DFT results

LiAgIn2Se4 in I-4; r2SCAN+D3(BJ); hole mass (harmonic mean over directions): 0.414 m_e
ZrSiC2 in R3m, +0.8% uniaxial deformation along [0001]; PBE; hole mass (harmonic mean over directions): 0.769 m_e; energy relative to the unstrained cell: 0.816 meV/atom; uniaxial stress, positive in tension: 2.439 GPa
ZnSiO3 in C2/m, under uniaxial strain of -2.25% in the [010] direction, other dimensions fixed; AM05 (remark: doubtful); hole mass (harmonic mean over directions): 1.232 m_e
InB7N8 in Amm2, P = 1 GPa; rev-vdW-DF2 (remark: doubtful: the gap is so narrow that the bands may be inverted); hole mass (harmonic mean over directions): 1.054 m_e
Y2BiSbO7 in Imma; BLYP (remark: doubtful); hole mass (harmonic mean over directions): 1.819 m_e
defect chalcopyrite HgGa2Se4, (110) biaxial strain, ε = -2%; PBE+D3(BJ); hole mass (harmonic mean over directions): 0.236 m_e
TiWO5 in Pm, (001) biaxial strain, ε∥ = +2%, ε⊥ = 0; PBEsol; hole mass (harmonic mean over directions): 2.037 m_e; energy relative to the unstrained cell: 13.62 meV/atom; mean in-plane stress, positive in tension: 9.350 GPa
cinnabar-type HgTe; PBE; hole mass (harmonic mean over directions): 0.634 m_e; vs experiment: HgTe (F-43m): hole mass = 0.5 m_e (density-of-states)
ordered Ge0.25Si0.75O2 in C2, (001) biaxial strain, ε = +1%; r2SCAN; hole mass (harmonic mean over directions): 2.378 m_e
ScSbSe3 in R3m; PBEsol; hole mass (harmonic mean over directions): 0.408 m_e
natisite-type Li2TiSiO5, (001) biaxial strain, ε = +1.5%; r2SCAN; hole mass (harmonic mean over directions): 1.493 m_e; energy relative to the unstrained cell: 3.013 meV/atom; mean in-plane stress, positive in tension: 3.302 GPa
CdHgBe3Se5 in Imm2, -2.4% uniaxial strain along [100]; PBE; hole mass (harmonic mean over directions): 0.298 m_e; energy relative to the unstrained cell: 3.310 meV/atom; uniaxial stress, positive in tension: -2.056 GPa
MgAl2O4 in R3m, -1.5% biaxial strain in the (0001) plane; revPBE; hole mass (harmonic mean over directions): 1.634 m_e
cubic CsSnBr3 in Pm-3m, +2% uniaxial strain along [110]; WC; hole mass (harmonic mean over directions): 0.064 m_e
Li6S2HI in C2, (001) biaxial strain, ε∥ = +3%, ε⊥ = 0; PBEsol+D3; hole mass (harmonic mean over directions): 1.129 m_e; energy relative to the unstrained cell: 7.005 meV/atom; mean in-plane stress, positive in tension: 2.005 GPa
ordered Hf0.5Zr0.5O2 in Pmmm; LAK; hole mass (harmonic mean over directions): 1.957 m_e